First-principles data

Task: estimate the DFT-PBEsol result for PdPt3Te4 (C2/m).
Answer: mean separation ⟨d⟩ between palladium and its 8 closest neighbors 2.799 Å and mean separation ⟨d⟩ between platinum and its 8 closest neighbors 2.793 Å